Crystal & Space group & Case & Functional & Result \\
\hline
Ti2CuSi2 & C2/m & (20-1) surface & DFT-r2SCAN & work function Φ 4.52 eV \\
NbNiSi2 & Pnma & - & DFT-r2SCAN & theoretical density 6.03 g/cm³; energy relative to competing phases 303 meV/atom; atomization energy per atom 5.42 eV per atom; density of states at the Fermi level 0.33 per eV per atom \\
HgCdTeSe & R3m & element: Hg & r2SCAN+rVV10, harmonic & lowest zone-center optical phonon frequency from r2SCAN (imaginary modes shown as negative) 20 cm^-1; ω_max(Γ) (r2SCAN, no LO-TO splitting) 177 cm^-1; lowest cell-doubling phonon frequency (r2SCAN, negative if imaginary) 16 cm^-1; r2SCAN imaginary soft-mode frequency (most negative value, 0 if none) 0 cm^-1; highest frequency in the r²SCAN phonon dispersion 192 cm^-1; average phonon frequency (r2SCAN) 101 cm^-1 \\
Mg5In3 & Fmmm & - & DFT-r2SCAN & minimum eigenvalue of the electron-phonon resistivity tensor ρe-ph at 300 K 6.61 μΩ·cm \\
pyrochlore lanthanum hafnium oxide & Fd-3m & - & Boltzmann equation in the hybrid HSE06 & HSE06 BTE fraction of phonon thermal conductivity arising from intermode tunneling at 300 K 23.89 %; κL,max/κL,min at 300 K (HSE06, BTE) 1.00; smallest eigenvalue of κ_lat (HSE06, phonon BTE, T = 300 K) 2.43 W/m-K; average phonon broadening relative to mode frequency at 300 K from the BTE with the HSE06 hybrid functional 5.00 %; orientationally averaged κph at T = 300 K from the BTE with HSE06 force constants 2.43 W/m-K; HSE06 mean lattice thermal conductivity κ_lat at 300 K including boundary scattering in 20 nm grains 1.47 W/m-K \\
Ba2Cu2O5 & Pna2_1 & - & r2SCAN+U & volume per atom 16.9 A^3/atom \\
Nb3Mo13 & R-3m & - & DFT-r2SCAN & calculated bandgap 0.00 eV \\
ScMn6Ge6 & P6/mmm & j: 0.55, double counting: fixed, bands: r2scan, kelvin: 600 & r2SCAN+DMFT at 600 K with J = 0.55 eV and a fixed double counting, paramagnetic, with an assumed rate for phonons & paramagnetic-state electrical resistivity at 600 K from dynamical mean-field theory 107 μΩ·cm \\